Computed values

1. SiGe5O12 (space group P1): PBEsol formation enthalpy -1.85 eV per atom
2. Ca2PtNiGe2 (space group P-4m2): PBEsol formation enthalpy -0.67 eV per atom
3. MgGeZn2SO3 (space group Pmm2): r2SCAN+rVV10 formation enthalpy -1.48 eV per atom
4. LaNiGa (space group P-6m2): PBEsol formation enthalpy -0.51 eV per atom
5. ordered Sn0.5Ge1.5C3 (space group I-4m2): PBEsol formation enthalpy 0.88 eV per atom
6. magnesium chromate (MgCrO4) (space group I41/amd): HSE06 (remark: doubtful: it includes the strain energy of another functional's geometry) formation enthalpy -1.86 eV per atom [measured: MgCrO4 (phase not stated): formation enthalpy = -321.1 kcal/mol (298 K)]
7. LaHfP2 (space group R-3m): HSE06 formation enthalpy -1.59 eV per atom
8. YMoN3 (space group Ama2): PBEsol formation enthalpy -0.98 eV per atom
9. Sn2GeC5 (space group P3m1): r2SCAN-L formation enthalpy 1.09 eV per atom
10. Cd2In2O5 (space group R3m): HSE06 formation enthalpy -1.31 eV per atom
11. AuGaSe2 (space group I-42d): PET-OMat-S (machine-learned potential) formation enthalpy -0.33 eV per atom
12. MgHgTe2 (space group P3m1): r2SCAN+rVV10 (remark: doubtful: it includes the strain energy of another functional's geometry) formation enthalpy -0.58 eV per atom
13. Sc3GeO (space group Pm-3m): LDA formation enthalpy -1.78 eV per atom
14. ordered HfAs0.5P0.5 (space group R3m): MACE-MPA-0 (machine-learned potential) formation enthalpy -1.15 eV per atom
15. Hg4MgS5 (space group R-3m): HSE06 formation enthalpy -0.31 eV per atom
16. Zn3PBrI2 (space group Pm): MACE-MPA-0+D3(BJ) (machine-learned potential) formation enthalpy -0.67 eV per atom